Simulation summary

tetragonal Mo₅Si₃, Sb_Si center (next to 8 Mo and 2 Si), 1 in 18 by r2SCAN meta-GGA => lattice parameter a 9.684 Å, length of lattice vector c 4.924 Å, average distance from the impurity site to the 10 nearest atoms 2.671 Å, change in average atomic volume 1.492 %
TlI₃ [Pnma], (001) slab, 14.4 Å film by HSE12 => calculated direct gap E_g,dir 3.003 eV
YPt2Al [R-3m] by GGA-PBEsol => bulk modulus B_0 118 GPa
chalcopyrite-type ZnSiP₂, Sb_Si center, 1 in 8 by HSE06 hybrid DFT (remark: doubtful: it includes the strain energy of another functional's geometry) => substitutional energy 2.52 eV
Na₅H₄F [C2/m], (100) slab, 9.7 Å film by optB88-vdW (remark: doubtful: it includes the strain energy of another functional's geometry) => E_surf 0.82 J/m²
Rb3O4F [I4/mmm] by OFR2 (remark: doubtful: it includes the strain energy of another functional's geometry) => enthalpy of formation -1.27 eV/atom
SrPbTa₂O₇ [C2] by HSE06 hybrid DFT => calculated E_g 4.17 eV
Ta₅MoC₅ [P1] by r2SCAN meta-GGA => enthalpy of formation -0.65 eV/atom
Y₅Sc₄Rh₄ [I4/m], (101) slab, 7.8 Å film by GGA-PBEsol => workfunction 3.11 eV
TiAu₂ [I4/mmm], (101) slab, 9.5 Å film by HSE06 hybrid DFT (remark: doubtful: it includes the strain energy of another functional's geometry) => E_surf 1.87 J/m²
Ba₃In₅ [P6₃/mmc], V_Ba⁰ center (14-fold site), 32-atom cell by HSE06 hybrid DFT => N(E) within ~0.4 eV of E_F 0.455 states/eV per atom
CmCl₃ [P6₃/m], (0001) slab, 4.1 Å film by PBEsol+U => E_surf 0.12 J/m²
Mn₃IrRhSe₈ [Cm] by r²SCAN+rVV10 (remark: not the ground state; doubtful: it includes the strain energy of another functional's geometry) => enthalpy of formation -0.57 eV/atom
W₂Mo₃S₁₀ [Cm], nanosheet, 2 layers by HSE06+D3(BJ) => ionisation energy 5.84 eV
LaPd₄Ge₂ [P4₂/mnm], (001) slab, 9.8 Å film by PET-OMat-S (machine-learned potential) => E_surf 1.22 J/m²
Ti₄CrN₅ [I4/mmm], (110) slab, 8.4 Å film by r2SCAN meta-GGA (remark: not the ground state) => workfunction 2.98 eV
Ti2VSi3 [Amm2], neutral Si-on-Ti antisite (site 1 of 2), 36-atom cell, from the pure elements by DFT-LDA (remark: doubtful: it includes the strain energy of another functional's geometry) => E_f 0.73 eV
CsHgTlCl₆ [P312], Cd_Tl center, 1 in 6 by GGA-PBEsol => cell spin magnetic moment 1 μ_B, max. atomic spin moment m_s 0.077 μ_B
BaCa₃Pd [Pm3̄m], Ca_Ba⁰ center, 35-atom cell by r2SCAN meta-GGA => N(E) within ~0.4 eV of E_F 0.813 states/eV per atom
Cu₈In [I4/mmm], (100) slab, 11.6 Å film by r2SCAN meta-GGA => N(E) within ~0.2 eV of E_F 0.340 states/eV per atom
AgAl [P6₃/m] by r2SCAN meta-GGA (remark: doubtful: the k-mesh, or the interpolation on it, may be too coarse) => mean nearest-neighbour distance 2.651 Å, closest atom–atom distance 2.651 Å
SrCa₂Pd₂ [P4/mbm], (100) slab, 3.9 Å film by HSE06 hybrid DFT (remark: doubtful: it includes the strain energy of another functional's geometry) => E_surf 0.60 J/m²
KAg3ZrSeS3 [R3m] by MS-PBEl (remark: doubtful: the cell and its end members may not have kept one structure) => KAg₃ZrSe₄–KAg₃ZrS₄ mixing energy (P4̄3m endmembers as reference) -4.191 meV atom⁻¹
ScGa2N3 [Cmc21] by PET-OMat-S (machine-learned potential) => volume per atom 12.6 Å^3/atom